First-principles data

We ran HSE06-D3(BJ)//r2SCAN+rVV10 on an inhibitor layer of trimethylamine (bound by NMe3 → NMe3*) on a-HfO2 slab with 6.7 surface OH per nm² (A = 1.19 nm² per cell) (remark: r2SCAN+rVV10 missed its lab check on layers' densities and losses; one patch of a glass that a learned potential made; this layer may not form) and found that its reaction energy per added molecule (from 0 to 0.8 per nm²) is -1.22 eV.

We ran r2SCAN+rVV10 on rev-vdW-DF2 geometries on an ordered monolayer of the carboxylic acid C19H38O2 (R-COOH → RCOO* + ½ H2, R = octadecyl) on bare Cu(100) substrate (remark: not checked against measurements; a small difference, which magnifies errors) and found that its reaction energy per added molecule (on going from 3.94 to 4.51 per nm², negative if favourable) is -2.2 eV and its reaction energy per added molecule (on going from 4.51 to 5.26 per nm², negative if favourable) is -3.1 eV.

When an ordered monolayer of the carboxylic acid C13H10O2 (R-COOH → RCOO* + H*, R = biphenyl-4-yl, H* on a surface anion) on bare monoclinic WO3(001) substrate is calculated with optB88-vdW on rev-vdW-DF2 geometries (remark: not checked against measurements; a small difference, which magnifies errors; at one density or more, protons moved, so the layer isn't quite the equation's product), the reaction energy per added molecule (on going from 1.84 to 3.69 per nm², negative if favourable) is -2.5 eV.

When an ordered monolayer of the thiol C11H24OS (R-SH → RS* + ½ H2, R = 11-hydroxyundecyl) on bare Ru(0001) is calculated with BEEF-vdW on rev-vdW-DF2 geometries (remark: not checked against measurements; a small difference, which magnifies errors), the reaction energy per added molecule (on going from 3.97 to 4.54 per nm², negative if favourable) is -2.4 eV and the reaction energy per added molecule (on going from 4.54 to 5.29 per nm², negative if favourable) is -3.3 eV.

When an inhibitor layer of hexamethyldisilazane (bound by SiMe3(NHSiMe3) → Si2C6H18N* + ½ H2) on bare TiN(100) (1.78 nm² cell) is calculated with optB88-vdW//r2SCAN+rVV10 (remark: r2SCAN+rVV10 missed its lab check on layers' densities and losses; its electronic state is in doubt), the reaction energy per added molecule (from 0 to 0.6 per nm²) is -0.89 eV, the reaction energy per added molecule (from 0.6 to 1.1 per nm²) is -1.20 eV, the reaction energy per added molecule (from 1.1 to 1.7 per nm²) is -1.39 eV and the reaction energy per added molecule (from 1.7 to 2.2 per nm²) is 1.41 eV.

We ran r2SCAN+rVV10 on an inhibitor layer of trimethoxy(phenyl)silane (bound by SiPh(OMe)3 → SiC9H13O3* + ½ H2) on clean tungsten (110) surface (A = 1.48 nm² per cell) (remark: this method missed its lab check on layers' densities and losses; a molecule has in effect broken) and found that its reaction energy per added molecule (from 0.7 to 1.3 per nm²) is -3.03 eV and its reaction energy per added molecule (from 1.3 to 2 per nm²) is -1.21 eV.

When an ordered monolayer of the phosphonic acid C12H27O3P (R-PO(OH)2 → RPO3H* + H*, R = dodecyl, H* on a surface anion) on bare anatase TiO2(101) slab is calculated with rev-vdW-DF2 (remark: not checked against measurements; a small difference, which magnifies errors; at one density or more, protons moved, so the layer isn't quite the equation's product), the reaction energy per added molecule (on going from 3.45 to 5.17 per nm², negative if favourable) is -2.3 eV.

When an ordered monolayer of the sulfonic acid C8H18O3S (R-SO3H → RSO3* + H*, R = octyl, H* on a surface anion) on α-Al2O3 (surface orientation (0001), no adsorbates) is calculated with optB88-vdW on rev-vdW-DF2 geometries (remark: not checked against measurements; a small difference, which magnifies errors), the reaction energy per added molecule (on going from 2.56 to 3.41 per nm², negative if favourable) is -4.1 eV and the reaction energy per added molecule (on going from 3.41 to 5.11 per nm², negative if favourable) is -2.5 eV.

We ran ωB97M-V//r2SCAN+rVV10 on an inhibitor layer of dichlorodimethylsilane (bound by SiMe2Cl2 + H* → SiC2H6Cl* + HCl) on a-SiO2 slab with 4.1 surface OH per nm² (A = 1.45 nm² per cell) (remark: r2SCAN+rVV10 missed its lab check on layers' densities and losses; one patch of a glass that a learned potential made; the slab has a lower form; this layer may not form) and found that its reaction energy per added molecule (from 0 to 0.7 per nm²) is -0.62 eV, its reaction energy per added molecule (from 0.7 to 1.4 per nm²) is -0.49 eV, its reaction energy per added molecule (from 1.4 to 2.1 per nm²) is -0.37 eV, its reaction energy per added molecule (from 2.1 to 2.8 per nm²) is -0.31 eV and its reaction energy per added molecule (from 2.8 to 3.4 per nm²) is 0.01 eV.

When an inhibitor layer of acetic acid (bound by AcOH → C2H3O* + O* + ½ H2) on clean molybdenum (110) surface (A = 1.54 nm² per cell) is calculated with r2SCAN+rVV10 (remark: this method missed its lab check on layers' densities and losses; the first product reacted further), the reaction energy per added molecule (from 3.9 to 4.6 per nm²) is -1.95 eV.

When an ordered monolayer of the thiol C12H26S (R-SH → RS* + ½ H2, R = dodecyl) on bare Pt(111) substrate is calculated with rev-vdW-DF2 (remark: not checked against measurements; a small difference, which magnifies errors), the reaction energy per added molecule (on going from 3.75 to 4.28 per nm², negative if favourable) is -2.0 eV and the reaction energy per added molecule (on going from 4.28 to 5.00 per nm², negative if favourable) is -1.4 eV.

We ran optB88-vdW//r2SCAN+rVV10 on an inhibitor layer of acetic acid (bound by AcOH + OH* → C2H3O2* + H2O) on Cu2O(100) with 5.6 bridging OH per 100 Å² (model for the native oxide on copper) (A = 1.43 nm² per cell) (remark: r2SCAN+rVV10 missed its lab check on layers' densities and losses) and found that its reaction energy per added molecule (from 4.2 to 4.9 per nm²) is -0.27 eV and its reaction energy per added molecule (from 4.9 to 5.6 per nm²) is -0.20 eV.

We ran HSE06-D3(BJ)//r2SCAN+rVV10 on an inhibitor layer of imidazole (bound by imidazole → C3H3N2* + H*, opening a bond of the surface) on non-crystalline Si3N4 with 4.3 surface NH2 and 4.3 surface NH per square nanometer (A = 1.16 nm² per cell) (remark: r2SCAN+rVV10 missed its lab check on layers' densities and losses; one more molecule would fit; one patch of a glass that a learned potential made; sensitive to the site; the slab has a lower form; this layer may not form) and found that its reaction energy per added molecule (from 0.9 to 1.7 per nm²) is -1.25 eV and its reaction energy per added molecule (from 1.7 to 2.6 per nm²) is -0.23 eV.

We ran r2SCAN+rVV10 on rev-vdW-DF2 geometries on an ordered monolayer of the thiol C11H25NS (R-SH → RS* + ½ H2, R = 11-aminoundecyl) on bare Au(111) substrate (remark: not checked against measurements; without the metal adatoms that real thiolates bind; without the herringbone reconstruction; a small difference, which magnifies errors) and found that its reaction energy per added molecule (on going from 3.92 to 4.58 per nm², negative if favourable) is -1.6 eV and its reaction energy per added molecule (on going from 4.58 to 5.49 per nm², negative if favourable) is -0.9 eV.

When an inhibitor layer of (dimethylamino)trimethylsilane (bound by SiMe3(NMe2) → SiC5H14N* + ½ H2) on bare Co(0001) (1.47 nm² cell) is calculated with optB88-vdW//r2SCAN+rVV10 (remark: r2SCAN+rVV10 missed its lab check on layers' densities and losses), the reaction energy per added molecule (from 0 to 0.7 per nm²) is -0.64 eV, the reaction energy per added molecule (from 0.7 to 1.4 per nm²) is -0.53 eV, the reaction energy per added molecule (from 1.4 to 2 per nm²) is -0.49 eV and the reaction energy per added molecule (from 2 to 2.7 per nm²) is 0.38 eV.

When an inhibitor layer of butylphosphonic acid (bound by BuPO3H2 + H* → PC4H10O3* + H2) on H-capped silicon (100)-(2×1) surface, one H on each atom of the dimers (A = 1.18 nm² per cell) is calculated with HSE06-D3(BJ)//r2SCAN+rVV10 (remark: r2SCAN+rVV10 missed its lab check on layers' densities and losses; this layer may not form), the reaction energy per added molecule (from 5.1 to 5.9 per nm²) is 1.25 eV.